First-principles data

| Crystal | Space group | Case | Method | Remark | Change in the relaxed work of separation per P atom (its segregation energy from the crystal to the new surface, negative if it embrittles) [eV] | Relative change in the relaxed work of separation (from the pure crystal's) [%] | Relaxed work of separation (both faces together) [J/m²] |
|---|---|---|---|---|---|---|---|
| GaN | P63mc | cleavage through a sheet of P on N sites in the (10-10) plane, wurtzite structure, 1.51 P per nm² or 1 per 4 primitive cells of the plane, neutral cell, cut between atomic planes 1.84 Å apart, with Ga and N outermost on both sides | HSE06 on r²SCAN geometries | not checked against measurements | -2.17 | -14.7 | 3.06 |